Simulation summary

When Sr6BiAl(BO3)6 [R-3] is calculated with r2SCAN meta-GGA, the ion-clamped dielectric constant is 3.18, the ionic dielectric constant ε_ion is 8.86, the refractive index (RI) is 1.78, the double refraction is 0.045, the below-gap reflectance is 0.079 and the electronic polarisability is 39.7 Å³ per formula unit.

When tetragonal Ba2CoSi2O7 is calculated with r2SCAN+U and HSE06, the ion-clamped dielectric constant is 2.88, the ionic dielectric constant ε_ion is 5.35, the refractive index (RI) is 1.70, the double refraction is 0.009, the below-gap reflectance is 0.067 and the electronic polarisability is 16.9 Å³ per formula unit.

We ran r2SCAN and r2SCAN+rVV10 on InSbS [Cm] and found that its ion-clamped dielectric constant is 10.4, its ionic dielectric constant ε_ion is 5.90, its refractive index (RI) is 3.23, its double refraction is 0.492, its below-gap reflectance is 0.278 and its electronic polarisability is 15.1 Å³ per formula unit.

When C12H14CuN4O5 [C2] is calculated with r2SCAN+rVV10 and HSE06, the ion-clamped dielectric constant is 2.81, the ionic dielectric constant ε_ion is 1.11, the refractive index (RI) is 1.68, the double refraction is 0.201, the below-gap reflectance is 0.064 and the electronic polarisability is 29.5 Å³ per formula unit.

We ran r2SCAN meta-GGA on Al2GeO5 [Pnnm] (remark: has imaginary modes) and found that its ion-clamped dielectric constant is 2.85, its ionic dielectric constant ε_ion is 4.42, its refractive index (RI) is 1.69, its double refraction is 0.019, its below-gap reflectance is 0.065 and its electronic polarisability is 8.23 Å³ per formula unit.

When MgHgSi2P4 [I-4] is calculated with HSE06 hybrid DFT, the ion-clamped dielectric constant is 9.12, the refractive index (RI) is 3.02, the double refraction is 0.067, the below-gap reflectance is 0.252 and the electronic polarisability is 29.3 Å³ per formula unit.

We ran HSE06 hybrid DFT on La2MgMnO6 [R-3] and found that its ion-clamped dielectric constant is 4.82, its refractive index (RI) is 2.20, its double refraction is 0.036, its below-gap reflectance is 0.140 and its electronic polarisability is 15.6 Å³ per formula unit.

We ran r2SCAN meta-GGA on CaLa2HfO6 [R3] and found that its ion-clamped dielectric constant is 4.16, its ionic dielectric constant ε_ion is 16.9, its refractive index (RI) is 2.04, its double refraction is 0.064, its below-gap reflectance is 0.117 and its electronic polarisability is 18.2 Å³ per formula unit.

When TaMnIrAl [F-43m] is calculated with HSE06 hybrid DFT, the ion-clamped dielectric constant is 17.9, the refractive index (RI) is 4.23, the double refraction is 0.000, the below-gap reflectance is 0.381 and the electronic polarisability is 11.4 Å³ per formula unit.

We ran r2SCAN meta-GGA on K5ThF9 [Cmc2_1] and found that its ion-clamped dielectric constant is 2.06, its ionic dielectric constant ε_ion is 5.97, its refractive index (RI) is 1.44, its double refraction is 0.014, its below-gap reflectance is 0.032 and its electronic polarisability is 16.5 Å³ per formula unit. In the lab, K5ThF9 (phase not stated) shows a refractive index of 1.397 (at 589 nm, least principal value).

We ran HSE06 hybrid DFT on PbVO3 [P4mm] and found that its ion-clamped dielectric constant is 5.15, its refractive index (RI) is 2.27, its double refraction is 0.028, its below-gap reflectance is 0.151 and its electronic polarisability is 9.50 Å³ per formula unit.

When α-potassium gadolinium double tungstate is calculated with r2SCAN and HSE06, the ion-clamped dielectric constant is 3.86, the ionic dielectric constant ε_ion is 8.88, the refractive index (RI) is 1.96, the double refraction is 0.056, the below-gap reflectance is 0.106 and the electronic polarisability is 18.8 Å³ per formula unit. Experiment gives it a refractive index of 2.02 (at 800 nm).

When cubic perovskite RbPdF3 is calculated with r2SCAN and HSE06, the ion-clamped dielectric constant is 3.18, the ionic dielectric constant ε_ion is 4.04, the refractive index (RI) is 1.78, the double refraction is 0.000, the below-gap reflectance is 0.079 and the electronic polarisability is 7.99 Å³ per formula unit.

We ran r2SCAN meta-GGA on Cu2CdGeTeS3 [Cm] and found that its ion-clamped dielectric constant is 9.58, its ionic dielectric constant ε_ion is 2.86, its refractive index (RI) is 3.10, its double refraction is 0.184, its below-gap reflectance is 0.262 and its electronic polarisability is 30.8 Å³ per formula unit.

We ran r2SCAN meta-GGA on BaSnN2 [I-42d] and found that its ion-clamped dielectric constant is 6.25, its ionic dielectric constant ε_ion is 11.7, its refractive index (RI) is 2.50, its double refraction is 0.145, its below-gap reflectance is 0.184 and its electronic polarisability is 11.3 Å³ per formula unit.

When MgCr2F12 [P-1] is calculated with HSE06 hybrid DFT, the ion-clamped dielectric constant is 2.60, the refractive index (RI) is 1.61, the double refraction is 0.022, the below-gap reflectance is 0.055 and the electronic polarisability is 14.6 Å³ per formula unit.